| Formula | Space group | Case | Theory | Remark | Result |
|---|---|---|---|---|---|
| monoclinic Zr2Ti2C3 | C2/m, monoclinic | - | r2SCAN+rVV10 | - | E_f -0.99 eV/atom |
| Sr2SbBr | R-3m | - | PBEsol | - | lowest zone-centre optic mode frequency (negative when imaginary) 57.87 cm^-1 |
| trigonal Li2SrSe2 | P-3m1, trigonal | - | MACE-MPA-0 (machine-learned potential) | - | bulk modulus B 38 GPa |
| trigonal Ta2MoAl8Ni | P3m1, trigonal | - | N12-SX | - | theoretical E_gap 0.00 eV |
| orthorhombic cesium bromodiiodide | Pnma, orthorhombic | (001) facet, 4.8 Å thick film | r²SCAN | - | surface energy γ 0.10 J/m² |
| monoclinic Au6ZnGa | C2/m, monoclinic | neutral Zn monovacancy (V_Zn), 32-atom supercell, elemental reference states | HSE06 | doubtful: it includes the strain energy of another functional's geometry | defect formation energy 0.34 eV |
| orthorhombic In3Se2 | Fdd2, orthorhombic | neutral native Se interstitial (Se_i), In-rich limit, 30-atom supercell | HSE06 | doubtful: it includes the strain energy of another functional's geometry | defect formation energy 1.18 eV |
| monoclinic Ga2BiSbS4 | P2/m, monoclinic | - | MS1 | doubtful: it includes the strain energy of another functional's geometry | E_mix (ref. GaBiS2 and GaSbS2, both R-3m) 2.336 meV per atom |
| monoclinic Ca4Hf4O11 | Pm, monoclinic | Nb substituting for Hf (Nb_Hf) (6-fold site), substituted fraction x = 1/8 | DD-RSH-CAM | - | theoretical max. energy gap near EF 3.683 eV; theoretical gap between the highest occupied and lowest unoccupied levels 1.506 eV; total spin moment ms of the cell 1 Bohr magnetons; largest atomic spin magnetic moment 0.558 Bohr magnetons |
| orthorhombic CdZn2S3 | Imm2, orthorhombic | - | HSE06 | - | theoretical minimum direct band gap 2.727 eV |
| Ba2SrCl6 | Immm | - | PBEsol | - | theoretical minimum direct band gap 5.386 eV |
| rhombohedral calcium iodide | R-3m, rhombohedral | sheet, 1 layer thick | rVV10 | - | EA 3.03 eV |
| monoclinic MgSc2Br6 | C2/m, monoclinic | sheet, thickness of 3 layers | optB88-vdW | - | D(E) averaged from about 0.2 eV below to about 0.2 eV above EF 0.657 states/eV per atom |
| monoclinic gold(III) phosphate | C2/c, monoclinic | Pt substituting for Au (Pt_Au), substituted fraction x = 1/6 | PBEsol | doubtful | theoretical max. energy gap near EF 1.131 eV |
| hexagonal CaMgAl | P-62m, hexagonal | - | LDA | doubtful | D(E) averaged from about 0.2 eV below to about 0.2 eV above EF 0.588 states/eV per atom |
| HfTa2C2 | Immm | (010) surface, 6.5 Å film | HSE06 | - | D(E) averaged from about 0.2 eV below to about 0.2 eV above EF 0.289 states/eV per atom |